the reaction IrF6(g) + Zn(C2H5)2(g) → Ir(s) + Zn(g) + 2 C2H2(g) + 6 HF(g) by optB88-vdW//rev-vdW-DF2 (remark: this method missed its lab check, putting depositions too far uphill) → electronic reaction energy ΔE<sub>r</sub> 0.61 eV, Gibbs free energy change at 200 °C for gaseous reactants and products each at 1 bar -4.35 eV, Gibbs free energy change at 300 °C for gaseous reactants and products each at 1 bar -5.31 eV, Gibbs free energy change at 400 °C for gaseous reactants and products each at 1 bar -6.27 eV
reaction 1/2 [Cu(Me-amd)]2(g) + 1/8 O2(g) → Cu(s) + 3/4 HMe-amd(g) + 1/4 CH3NC(CH3)NCO(g), HMe-amd: N,N'-dimethylacetamidine, Me-amd: N,N'-dimethylacetamidinate by optB88-vdW//rev-vdW-DF2 (remark: this method missed its lab check, putting depositions too far uphill) → electronic reaction energy ΔE<sub>r</sub> -0.74 eV, Gibbs free energy change at 200 °C for gaseous reactants and products each at 1 bar -1.13 eV, Gibbs free energy change at 300 °C for gaseous reactants and products each at 1 bar -1.21 eV, Gibbs free energy change at 400 °C for gaseous reactants and products each at 1 bar -1.29 eV
the reaction MoO2I2(g) → Mo(s) + I2(g) + O2(g) by RPBE//rev-vdW-DF2 (remark: this method missed its lab check, putting depositions too far uphill) → electronic reaction energy ΔE<sub>r</sub> 5.62 eV, Gibbs free energy change at 200 °C for gaseous reactants and products each at 1 bar 5.03 eV, Gibbs free energy change at 300 °C for gaseous reactants and products each at 1 bar 4.91 eV, Gibbs free energy change at 400 °C for gaseous reactants and products each at 1 bar 4.80 eV
the reaction 5 TiCl4(g) + 3 SiCl4(g) + 16 H2(g) → Ti5Si3(s) + 32 HCl(g) by RPBE//rev-vdW-DF2 (remark: this method missed its lab check, putting depositions too far uphill) → electronic reaction energy ΔE<sub>r</sub> 25.54 eV, Gibbs free energy change at 200 °C for gaseous reactants and products each at 1 bar 19.73 eV, Gibbs free energy change at 300 °C for gaseous reactants and products each at 1 bar 18.49 eV, Gibbs free energy change at 400 °C for gaseous reactants and products each at 1 bar 17.28 eV
the reaction Hf(CH3)2Cp2(g) + SiH4(g) → HfSi(s) + 2 CpH(g) + 1/2 C2H4(g) + H2(g) + CH4(g) by RPBE//rev-vdW-DF2 (remark: this method missed its lab check, putting depositions too far uphill) → electronic reaction energy ΔE<sub>r</sub> -0.03 eV, Gibbs free energy change at 200 °C for gaseous reactants and products each at 1 bar -1.58 eV, Gibbs free energy change at 300 °C for gaseous reactants and products each at 1 bar -1.91 eV, Gibbs free energy change at 400 °C for gaseous reactants and products each at 1 bar -2.23 eV
reaction Ti(N(CH3)2)3Cp(g) + 2 H2(g) + 2 SiH4(g) → TiSi2(s) + 3 HCN(g) + 8 CH4(g) by RPBE//rev-vdW-DF2 (remark: this method missed its lab check, putting depositions too far uphill) → electronic reaction energy ΔE<sub>r</sub> -3.79 eV, Gibbs free energy change at 200 °C for gaseous reactants and products each at 1 bar -7.80 eV, Gibbs free energy change at 300 °C for gaseous reactants and products each at 1 bar -8.69 eV, Gibbs free energy change at 400 °C for gaseous reactants and products each at 1 bar -9.56 eV
reaction Ti(CH3CH(CH3)O)4(g) + 3 [Al(CH3)2Cl]2(g) → Al3Ti(s) + 3 Al(CH3)Cl2(g) + 4 CH3CHCH2(g) + 5/3 CH3CCH(g) + 4 CO(g) + 73/6 H2(g) by rev-vdW-DF2 (remark: this method missed its lab check, putting depositions too far uphill) → electronic reaction energy ΔE<sub>r</sub> 22.92 eV, Gibbs free energy change at 200 °C for gaseous reactants and products each at 1 bar 6.60 eV, Gibbs free energy change at 300 °C for gaseous reactants and products each at 1 bar 3.81 eV, Gibbs free energy change at 400 °C for gaseous reactants and products each at 1 bar 1.02 eV
the reaction Co(tmeda)Cl2(g) + chd(g) → Co(s) + tmeda(g) + C6H6(g) + 2 HCl(g), chd: 1,3-cyclohexadiene, tmeda: tetramethylethylenediamine by RPBE//rev-vdW-DF2 (remark: this method missed its lab check, putting depositions too far uphill) → electronic reaction energy ΔE<sub>r</sub> 0.23 eV, Gibbs free energy change at 200 °C for gaseous reactants and products each at 1 bar -1.29 eV, Gibbs free energy change at 300 °C for gaseous reactants and products each at 1 bar -1.54 eV, Gibbs free energy change at 400 °C for gaseous reactants and products each at 1 bar -1.80 eV
reaction Ni(EtCp)2(g) + 5 chd(g) → Ni(s) + 2 EtCpH(g) + 5 C6H6(g) + 4 H2(g), EtCpH: 1-ethylcyclopentadiene, chd: 1,3-cyclohexadiene by optB88-vdW//rev-vdW-DF2 (remark: this method missed its lab check, putting depositions too far uphill) → electronic reaction energy ΔE<sub>r</sub> -2.02 eV, Gibbs free energy change at 200 °C for gaseous reactants and products each at 1 bar -5.68 eV, Gibbs free energy change at 300 °C for gaseous reactants and products each at 1 bar -6.26 eV, Gibbs free energy change at 400 °C for gaseous reactants and products each at 1 bar -6.86 eV
deposition of MoSi<sub>2</sub>(s) from MoCl<sub>5</sub>(g) and 11/3 SiH<sub>3</sub>CH<sub>3</sub>(g) releasing 5/3 SiCl<sub>3</sub>CH<sub>3</sub>(g), 9/2 H<sub>2</sub>(g) and 2 CH<sub>4</sub>(g) by rev-vdW-DF2 (remark: this method missed its lab check, putting depositions too far uphill) → electronic reaction energy ΔE<sub>r</sub> -6.00 eV, Gibbs free energy change at 200 °C for gaseous reactants and products each at 1 bar -7.46 eV, Gibbs free energy change at 300 °C for gaseous reactants and products each at 1 bar -7.75 eV, Gibbs free energy change at 400 °C for gaseous reactants and products each at 1 bar -8.05 eV
reaction Rh(EtCp)(CO)2(g) + 5/14 CH3CH(CH3)OH(g) → Rh(s) + 5/7 cyclo[C(CHCH3)CHCHCHCH](g) + 5/14 CH3C(CH2)OH(g) + 2 CH2CO(g) by RPBE//rev-vdW-DF2 (remark: this method missed its lab check, putting depositions too far uphill) → electronic reaction energy ΔE<sub>r</sub> 2.68 eV, Gibbs free energy change at 200 °C for gaseous reactants and products each at 1 bar 1.11 eV, Gibbs free energy change at 300 °C for gaseous reactants and products each at 1 bar 0.82 eV, Gibbs free energy change at 400 °C for gaseous reactants and products each at 1 bar 0.54 eV
the reaction 3 MoI4(g) + 2 SiH3N(CH3)2(g) → Mo3Si(s) + SiI4(g) + 2 CH3NCH2(g) + 8 HI(g) by RPBE//rev-vdW-DF2 (remark: this method missed its lab check, putting depositions too far uphill) → electronic reaction energy ΔE<sub>r</sub> 2.20 eV, Gibbs free energy change at 200 °C for gaseous reactants and products each at 1 bar -1.85 eV, Gibbs free energy change at 300 °C for gaseous reactants and products each at 1 bar -2.55 eV, Gibbs free energy change at 400 °C for gaseous reactants and products each at 1 bar -3.25 eV
reaction 2 Ru(Me-amd)2(CO)2(g) + 3 SiH4(g) → Ru2Si3(s) + 4 CH3NCCH2(g) + 2 C2H4(g) + 4 CO(g) + 4 H2(g) + 4 NH3(g), Me-amd: N,N'-dimethylacetamidinate by RPBE//rev-vdW-DF2 (remark: this method missed its lab check, putting depositions too far uphill) → electronic reaction energy ΔE<sub>r</sub> 3.74 eV, Gibbs free energy change at 200 °C for gaseous reactants and products each at 1 bar -5.93 eV, Gibbs free energy change at 300 °C for gaseous reactants and products each at 1 bar -7.79 eV, Gibbs free energy change at 400 °C for gaseous reactants and products each at 1 bar -9.66 eV
the reaction WCl5(g) + 5 SiH(CH3)3(g) → W(s) + 5 SiCl(CH3)3(g) + 5/2 H2(g) by rev-vdW-DF2 (remark: this method missed its lab check, putting depositions too far uphill) → electronic reaction energy ΔE<sub>r</sub> -4.44 eV, Gibbs free energy change at 200 °C for gaseous reactants and products each at 1 bar -5.09 eV, Gibbs free energy change at 300 °C for gaseous reactants and products each at 1 bar -5.21 eV, Gibbs free energy change at 400 °C for gaseous reactants and products each at 1 bar -5.34 eV
reaction 7 Al(CH3CH(CH2)CH3)3(g) + ZrI4(g) → ZrAl3(s) + 4 Al(CH3CH(CH2)CH3)2I(g) + 13 CH3C(CH2)CH3(g) + 13/2 H2(g) by r²SCAN+rVV10//rev-vdW-DF2 (remark: this method missed its lab check, putting depositions too far uphill) → electronic reaction energy ΔE<sub>r</sub> 8.89 eV, Gibbs free energy change at 200 °C for gaseous reactants and products each at 1 bar -3.96 eV, Gibbs free energy change at 300 °C for gaseous reactants and products each at 1 bar -6.25 eV, Gibbs free energy change at 400 °C for gaseous reactants and products each at 1 bar -8.55 eV
ZrSi<sub>2</sub> deposition via ZrBr<sub>4</sub>(g) + 2 SiCl<sub>4</sub>(g) + 6 H<sub>2</sub>(g) → ZrSi<sub>2</sub>(s) + 4 HBr(g) + 8 HCl(g) by rev-vdW-DF2 (remark: this method missed its lab check, putting depositions too far uphill) → electronic reaction energy ΔE<sub>r</sub> 9.41 eV, Gibbs free energy change at 200 °C for gaseous reactants and products each at 1 bar 7.12 eV, Gibbs free energy change at 300 °C for gaseous reactants and products each at 1 bar 6.65 eV, Gibbs free energy change at 400 °C for gaseous reactants and products each at 1 bar 6.19 eV
reaction Ni(CH<sub>2</sub>CHCH<sub>2</sub>)<sub>2</sub>(gas) + 4 SiH<sub>2</sub>I<sub>2</sub>(gas) ⟶ NiSi<sub>2</sub>(solid) + 2 SiI<sub>4</sub>(gas) + 2 CH<sub>3</sub>CHCH<sub>2</sub>(gas) + 3 H<sub>2</sub>(gas) by optB88-vdW//rev-vdW-DF2 (remark: this method missed its lab check, putting depositions too far uphill) → electronic reaction energy ΔE<sub>r</sub> -2.79 eV, Gibbs free energy change at 200 °C for gaseous reactants and products each at 1 bar -3.57 eV, Gibbs free energy change at 300 °C for gaseous reactants and products each at 1 bar -3.75 eV, Gibbs free energy change at 400 °C for gaseous reactants and products each at 1 bar -3.93 eV
reaction Mo(CO)6(g) + N2H4(g) → MoN(s) + 6 CO(g) + 1/2 H2(g) + NH3(g) by r²SCAN+rVV10//rev-vdW-DF2 (remark: this method missed its lab check, putting depositions too far uphill) → electronic reaction energy ΔE<sub>r</sub> 3.03 eV, Gibbs free energy change at 200 °C for gaseous reactants and products each at 1 bar -1.11 eV, Gibbs free energy change at 300 °C for gaseous reactants and products each at 1 bar -1.87 eV, Gibbs free energy change at 400 °C for gaseous reactants and products each at 1 bar -2.62 eV
the reaction RuCl4(g) + 7/6 Al(CH3)3(g) → RuAl(s) + 1/6 AlCl3(g) + 7/2 CH3Cl(g) by RPBE//rev-vdW-DF2 (remark: this method missed its lab check, putting depositions too far uphill) → electronic reaction energy ΔE<sub>r</sub> -2.65 eV, Gibbs free energy change at 200 °C for gaseous reactants and products each at 1 bar -3.09 eV, Gibbs free energy change at 300 °C for gaseous reactants and products each at 1 bar -3.20 eV, Gibbs free energy change at 400 °C for gaseous reactants and products each at 1 bar -3.29 eV
the reaction 13 AlH(CH3)2(g) + [NiCl2]2(g) → Ni2Al3(s) + 6 Al(CH3)3(g) + 4 Al(CH3)2Cl(g) + 13/2 H2(g) by optB88-vdW//rev-vdW-DF2 (remark: this method missed its lab check, putting depositions too far uphill) → electronic reaction energy ΔE<sub>r</sub> -15.02 eV, Gibbs free energy change at 200 °C for gaseous reactants and products each at 1 bar -14.65 eV, Gibbs free energy change at 300 °C for gaseous reactants and products each at 1 bar -14.63 eV, Gibbs free energy change at 400 °C for gaseous reactants and products each at 1 bar -14.62 eV
reaction Ti(N(CH3)2)3Cp(g) + 11 AlH(CH3)2(g) → TiAl(s) + 10 Al(CH3)3(g) + 3 HCN(g) + 7/2 H2(g) by r²SCAN+rVV10//rev-vdW-DF2 (remark: this method missed its lab check, putting depositions too far uphill) → electronic reaction energy ΔE<sub>r</sub> -0.56 eV, Gibbs free energy change at 200 °C for gaseous reactants and products each at 1 bar -3.90 eV, Gibbs free energy change at 300 °C for gaseous reactants and products each at 1 bar -4.58 eV, Gibbs free energy change at 400 °C for gaseous reactants and products each at 1 bar -5.26 eV
reaction Co(iPr-amd)2(g) + SiH3CH3(g) → CoSi(s) + 4 CH3CCH(g) + 2 CH3CN(g) + 1/2 C2H4(g) + 8 H2(g) + N2(g), iPr-amd: N,N'-diisopropylacetamidinate by RPBE//rev-vdW-DF2 (remark: this method missed its lab check, putting depositions too far uphill) → electronic reaction energy ΔE<sub>r</sub> 9.80 eV, Gibbs free energy change at 200 °C for gaseous reactants and products each at 1 bar -1.69 eV, Gibbs free energy change at 300 °C for gaseous reactants and products each at 1 bar -3.66 eV, Gibbs free energy change at 400 °C for gaseous reactants and products each at 1 bar -5.63 eV
the reaction Ru(PhEt)(chd)(g) + 37/2 O2(g) → Ru(s) + 14 CO2(g) + 9 H2O(g), PhEt: ethylbenzene, chd: 1,3-cyclohexadiene by RPBE//rev-vdW-DF2 (remark: this method missed its lab check, putting depositions too far uphill) → electronic reaction energy ΔE<sub>r</sub> -75.95 eV, Gibbs free energy change at 200 °C for gaseous reactants and products each at 1 bar -77.67 eV, Gibbs free energy change at 300 °C for gaseous reactants and products each at 1 bar -78.12 eV, Gibbs free energy change at 400 °C for gaseous reactants and products each at 1 bar -78.58 eV
gas–solid reaction Nb(CH<sub>3</sub>O)<sub>5</sub>(g) + 2 SiCl<sub>4</sub>(g) + 3/2 H<sub>2</sub>(g) -> NbSi<sub>2</sub>(s) + 5 HCHO(g) + 8 HCl(g) by r²SCAN+rVV10//rev-vdW-DF2 (remark: this method missed its lab check, putting depositions too far uphill) → electronic reaction energy ΔE<sub>r</sub> 14.71 eV, Gibbs free energy change at 200 °C for gaseous reactants and products each at 1 bar 7.95 eV, Gibbs free energy change at 300 °C for gaseous reactants and products each at 1 bar 6.74 eV, Gibbs free energy change at 400 °C for gaseous reactants and products each at 1 bar 5.55 eV
reaction Ni(CH2CHCH2)Cp(g) + AlI3(g) → NiAl(s) + CpH(g) + 1/2 CH2CHCHCH2(g) + 1/2 C2H2(g) + 3/2 I2(g) by optB88-vdW//rev-vdW-DF2 (remark: this method missed its lab check, putting depositions too far uphill) → electronic reaction energy ΔE<sub>r</sub> 2.31 eV, Gibbs free energy change at 200 °C for gaseous reactants and products each at 1 bar 1.27 eV, Gibbs free energy change at 300 °C for gaseous reactants and products each at 1 bar 1.06 eV, Gibbs free energy change at 400 °C for gaseous reactants and products each at 1 bar 0.87 eV
reaction Cu(acac)2(g) + 3 Al(C2H5)3(g) → CuAl(s) + 2 Al(C2H5)2(acac)(g) + 5 C2H4(g) + 5/2 H2(g), acac: acetylacetonate by RPBE//rev-vdW-DF2 (remark: this method missed its lab check, putting depositions too far uphill) → electronic reaction energy ΔE<sub>r</sub> -1.15 eV, Gibbs free energy change at 200 °C for gaseous reactants and products each at 1 bar -4.92 eV, Gibbs free energy change at 300 °C for gaseous reactants and products each at 1 bar -5.57 eV, Gibbs free energy change at 400 °C for gaseous reactants and products each at 1 bar -6.21 eV
reaction Co(CO)3(NO)(g) + Si2Cl6(g) + 4 H2(g) → CoSi2(s) + 3 CO(g) + 1/2 N2(g) + 6 HCl(g) + H2O(g) by r²SCAN+rVV10//rev-vdW-DF2 (remark: this method missed its lab check, putting depositions too far uphill) → electronic reaction energy ΔE<sub>r</sub> 3.45 eV, Gibbs free energy change at 200 °C for gaseous reactants and products each at 1 bar 0.29 eV, Gibbs free energy change at 300 °C for gaseous reactants and products each at 1 bar -0.36 eV, Gibbs free energy change at 400 °C for gaseous reactants and products each at 1 bar -1.00 eV
reaction 3/4 Pt(s) + N2O(g) → 1/4 Pt3O4(s) + N2(g) by RPBE//rev-vdW-DF2 (remark: not checked against measurements) → electronic reaction energy ΔE<sub>r</sub> -0.91 eV, Gibbs free energy change at 200 °C for gaseous reactants and products each at 1 bar -0.86 eV, Gibbs free energy change at 300 °C for gaseous reactants and products each at 1 bar -0.85 eV, Gibbs free energy change at 400 °C for gaseous reactants and products each at 1 bar -0.83 eV
reaction Co(tmeda)Cl2(g) + 5/3 Al(CH3)3(g) → CoAl(s) + 2/3 AlCl3(g) + 9/2 C2H4(g) + 2 HCN(g) + 11/2 H2(g), tmeda: tetramethylethylenediamine by RPBE//rev-vdW-DF2 (remark: this method missed its lab check, putting depositions too far uphill) → electronic reaction energy ΔE<sub>r</sub> 4.10 eV, Gibbs free energy change at 200 °C for gaseous reactants and products each at 1 bar -3.58 eV, Gibbs free energy change at 300 °C for gaseous reactants and products each at 1 bar -4.88 eV, Gibbs free energy change at 400 °C for gaseous reactants and products each at 1 bar -6.19 eV
reaction Ni(CH2CHCH2)2(g) + SiH2I2(g) → NiSi(s) + 3 C2H2(g) + 3 H2(g) + I2(g) by rev-vdW-DF2 (remark: this method missed its lab check, putting depositions too far uphill) → electronic reaction energy ΔE<sub>r</sub> 6.34 eV, Gibbs free energy change at 200 °C for gaseous reactants and products each at 1 bar 2.51 eV, Gibbs free energy change at 300 °C for gaseous reactants and products each at 1 bar 1.85 eV, Gibbs free energy change at 400 °C for gaseous reactants and products each at 1 bar 1.17 eV
the reaction Pt(acac)2(g) + 3/4 CH3CH2OH(g) → Pt(s) + 7/4 Hacac(g) + 3/4 CH3CHO(g) + 3/8 C2H4(g) + 1/2 CO(g), Hacac: acetylacetone (enol), acac: acetylacetonate by r²SCAN+rVV10//rev-vdW-DF2 (remark: this method missed its lab check, putting depositions too far uphill) → electronic reaction energy ΔE<sub>r</sub> 0.08 eV, Gibbs free energy change at 200 °C for gaseous reactants and products each at 1 bar -1.49 eV, Gibbs free energy change at 300 °C for gaseous reactants and products each at 1 bar -1.77 eV, Gibbs free energy change at 400 °C for gaseous reactants and products each at 1 bar -2.05 eV
the reaction 1/14 Mo5Si3(s) + SiH2Cl2(g) → 5/14 MoSi2(s) + 1/2 SiCl4(g) + H2(g) by rev-vdW-DF2 (remark: not checked against measurements) → electronic reaction energy ΔE<sub>r</sub> -0.37 eV, Gibbs free energy change at 200 °C for gaseous reactants and products each at 1 bar -0.54 eV, Gibbs free energy change at 300 °C for gaseous reactants and products each at 1 bar -0.57 eV, Gibbs free energy change at 400 °C for gaseous reactants and products each at 1 bar -0.60 eV